gaseous CFCl2 (name: dichlorofluoromethyl radical) was studied in B2GP-PLYP-D3(BJ)//ωB97X-D3(BJ) (remark: not checked against measurements), where its ionisation energy (vertical) equals 9.20 eV, its vertical electron affinity (VEA) equals 0.59 eV and its VDE of the anion equals 3.27 eV.

gaseous Rh(C2H4)2 (name: bis(ethylene)rhodium) was studied in PBE0-D3(BJ)//ωB97X-D3(BJ) (remark: not checked against measurements), where its ionisation energy (vertical) equals 7.01 eV, its vertical electron affinity (VEA) equals 0.87 eV, its EA_adiab equals 0.99 eV and its VDE of the anion equals 1.13 eV.

gaseous AgCl(C2H4) (name: chloro(ethylene)silver) was studied in r2SCAN-D4//ωB97X-D3(BJ) (remark: not checked against measurements), where its ionisation energy (vertical) equals 9.45 eV, its adiabatic ionisation energy equals 9.45 eV, its vertical electron affinity (VEA) equals 0.22 eV, its EA_adiab equals 0.84 eV and its VDE of the anion equals 1.66 eV.

gaseous SbH2(NMe2) (name: (dimethylamido)dihydridoantimony) was studied in CCSD(T)//ωB97X-D3(BJ) (remark: not checked against measurements), where its ionisation energy (vertical) equals 8.39 eV and its adiabatic ionisation energy equals 7.65 eV.

Within B2GP-PLYP-D3(BJ)//ωB97X-D3(BJ), gaseous Ru(allyl)I(CO)2 (name: (allyl)dicarbonyliodoruthenium) (remark: not checked against measurements) is found to have an ionisation energy (vertical) of 7.91 eV, an adiabatic ionisation energy of 7.82 eV and an EA_adiab of 2.05 eV.

gaseous AsCl2(NCO) (name: dichloro(isocyanato)arsine) was studied in PBE0-D3(BJ)//ωB97X-D3(BJ) (remark: not checked against measurements), where its ionisation energy (vertical) equals 10.86 eV, its adiabatic ionisation energy equals 10.09 eV, its vertical electron affinity (VEA) equals 0.18 eV, its EA_adiab equals 1.90 eV and its VDE of the anion equals 3.75 eV.

gaseous SnBr (name: tin monobromide) was studied in B2GP-PLYP-D3(BJ)//ωB97X-D3(BJ) (remark: not checked against measurements), where its ionisation energy (vertical) equals 7.10 eV, its adiabatic ionisation energy equals 7.05 eV, its vertical electron affinity (VEA) equals 1.21 eV, its EA_adiab equals 1.36 eV and its VDE of the anion equals 1.44 eV.

gaseous SiH2(C2H4) (name: (ethylene)dihydridosilicon) was studied in ωB97M-V//ωB97X-D3(BJ) (remark: not checked against measurements), where its ionisation energy (vertical) equals 9.26 eV and its adiabatic ionisation energy equals 8.39 eV.

Within r2SCAN-D4//ωB97X-D3(BJ), gaseous BEt3 (name: triethylborane) (remark: this method's mean absolute error is over its lab check's limit) is found to have an ionisation energy (vertical) of 9.42 eV.

gaseous Ta(NtBu)F2 (name: (tert-butylimido)difluorotantalum) was studied in B2GP-PLYP-D3(BJ)//ωB97X-D3(BJ) (remark: not checked against measurements), where its ionisation energy (vertical) equals 8.28 eV, its adiabatic ionisation energy equals 7.75 eV, its vertical electron affinity (VEA) equals 1.36 eV, its EA_adiab equals 1.41 eV and its VDE of the anion equals 1.47 eV.

Within PBE0-D3(BJ)//ωB97X-D3(BJ), gaseous OsF2 (name: osmium difluoride) (remark: not checked against measurements) is found to have an ionisation energy (vertical) of 10.00 eV, an adiabatic ionisation energy of 9.84 eV, a vertical electron affinity (VEA) of 2.25 eV, an EA_adiab of 2.26 eV and a VDE of the anion of 2.36 eV.

gaseous VO(NH2)3 (name: triamidooxovanadium) was studied in CCSD(T)//ωB97X-D3(BJ) (remark: not checked against measurements; spin-contaminated), where its ionisation energy (vertical) equals 8.88 eV and its adiabatic ionisation energy equals 8.49 eV.

gaseous GaMe(iBu) (name: isobutyl(methyl)gallium) was studied in ωB97M-V//ωB97X-D3(BJ) (remark: not checked against measurements), where its ionisation energy (vertical) equals 6.72 eV, its adiabatic ionisation energy equals 5.62 eV, its vertical electron affinity (VEA) equals 0.56 eV, its EA_adiab equals 1.07 eV and its VDE of the anion equals 1.36 eV.

Within r2SCAN-D4//ωB97X-D3(BJ), gaseous In(NH3) (name: ammineindium) (remark: not checked against measurements) is found to have an ionisation energy (vertical) of 5.01 eV, an adiabatic ionisation energy of 5.03 eV, an AEA to a weakly bound anionic complex of fragments of 0.30 eV and a VDE (anion optimizes to a loose complex of fragments) of 0.60 eV.

gaseous GeH3(OtBu) (name: (tert-butoxy)germane) was studied in r2SCAN-D4//ωB97X-D3(BJ) (remark: not checked against measurements), where its ionisation energy (vertical) equals 9.25 eV and its adiabatic ionisation energy equals 8.78 eV.

Within CCSD(T)//ωB97X-D3(BJ), gaseous SiCl2(NMe3) (name: dichloro(trimethylamine)silicon) (remark: not checked against measurements) is found to have an ionisation energy (vertical) of 8.17 eV, an adiabatic ionisation energy of 7.33 eV, an AEA to a weakly bound anionic complex of fragments of 0.17 eV and a VDE (anion optimizes to a loose complex of fragments) of 3.03 eV.

gaseous GaH2(AsH3) (name: (arsine)dihydridogallium) was studied in PBE0-D3(BJ)//ωB97X-D3(BJ) (remark: not checked against measurements), where its ionisation energy (vertical) equals 6.84 eV, its adiabatic ionisation energy equals 5.99 eV, its vertical electron affinity (VEA) equals 0.53 eV, its EA_adiab equals 1.08 eV and its VDE of the anion equals 1.42 eV.

gaseous Mg(iPr)Cl (name: chloro(isopropyl)magnesium) was studied in B2GP-PLYP-D3(BJ)//ωB97X-D3(BJ) (remark: not checked against measurements), where its ionisation energy (vertical) equals 8.72 eV, its adiabatic ionisation energy equals 7.99 eV, its EA_adiab equals 0.58 eV and its VDE of the anion equals 1.13 eV.

gaseous Al(NEt2)3 (name: tris(diethylamido)aluminium) was studied in ωB97M-V//ωB97X-D3(BJ), where its ionisation energy (vertical) equals 7.61 eV.

gaseous Hhfac (name: hexafluoroacetylacetone (enol)) was studied in ωB97M-V//ωB97X-D3(BJ), where its ionisation energy (vertical) equals 10.60 eV, its adiabatic ionisation energy equals 10.18 eV and its EA_adiab equals 1.66 eV.

Within PBE0-D3(BJ)//ωB97X-D3(BJ), gaseous SnMeCl2 (name: dichloro(methyl)tin) (remark: not checked against measurements) is found to have an ionisation energy (vertical) of 8.71 eV, an adiabatic ionisation energy of 7.79 eV, a vertical electron affinity (VEA) of 2.33 eV, an EA_adiab of 3.01 eV and a VDE of the anion of 3.42 eV.

gaseous ZnEt2(SMe2) (name: (dimethyl sulfide)diethylzinc) was studied in B2GP-PLYP-D3(BJ)//ωB97X-D3(BJ) (remark: not checked against measurements), where its ionisation energy (vertical) equals 7.98 eV and its adiabatic ionisation energy equals 7.13 eV.

gaseous FeMe2 (name: dimethyliron) was studied in ωB97M-V//ωB97X-D3(BJ) (remark: not checked against measurements), where its ionisation energy (vertical) equals 8.93 eV, its adiabatic ionisation energy equals 7.92 eV, its vertical electron affinity (VEA) equals 0.94 eV, its EA_adiab equals 1.00 eV and its VDE of the anion equals 0.96 eV.

gaseous FeOCl (name: chlorooxoiron) was studied in PBE0-D3(BJ)//ωB97X-D3(BJ) (remark: not checked against measurements; a ground state's spin is unsure), where its ionisation energy (vertical) equals 10.81 eV, its vertical electron affinity (VEA) equals 2.47 eV and its EA_adiab equals 2.53 eV.